Crystal	Space group	Case	Method	Remark	Result
orthorhombic Li2CaAg(111) surface	Pnna	-	r²SCAN	-	surface energy per unit area 0.56 J m-2
tetragonal CuAlSnS4(111) surface	P4_122	-	r²SCAN	may be polar	surface energy per unit area 0.63 J m-2
monoclinic Ir8Ge8Cl	Cm	no spin	r²SCAN	-	crystal density 13.00 g/cm3; cohesion energy 5.37 eV per atom; DOS at E_F 0.164 per eV per atom
monoclinic Cu2HgSiTe3Se	Cm	-	r²SCAN	-	calculated energy band gap 0.15 eV
orthorhombic perovskite SrRhO3	-	-	r²SCAN	-	heat of formation -1.84 eV per atom
triclinic Bi17In6AlO36(01-1) surface	P1	-	r²SCAN	perhaps lowered by a distortion	surface energy per unit area 0.49 J m-2
tetragonal Hg4Te3S(103) surface	I-42m	-	r²SCAN	-	surface energy per unit area 0.21 J m-2
Ag2ZnSiSe4	I-4	-	DD-RSH-CAM with spin-orbit coupling	-	calculated energy by which the lowest direct gap exceeds the band gap with the DD-RSH-CAM functional 0.00 eV
monoclinic PdGeSb(100) surface	P2_1/c	-	r²SCAN	on (100), S next to Sb, H to Pd	r2SCAN E_act for H2S_ads dissociation 0.52 eV; dissociative adsorption barrier of gas-phase H2S (r2SCAN) 0.15 eV; r2SCAN TS energy for H2S dissociation relative to the gas-phase molecule and clean surface 0.152 eV
monoclinic CuGeSiP3	Cm	-	HSE06	-	cell volume per atom 18.6 A^3/atom
orthorhombic Cu3NbO4	Pnma	-	r²SCAN	-	crystal density 5.45 g/cm3; energy above the convex hull of competing phases 114 meV per atom; cohesion energy 5.12 eV per atom
spinel ZnIn2O4	Fd-3m	ion: Cu, by: interstitial, directions: 1	r2SCAN (on a learned potential's structures, which DFT didn't relax again where its forces were small, with any size correction from that potential's own relaxations)	-	copper interstitial migration energy along the most favorable pathway 0.31 eV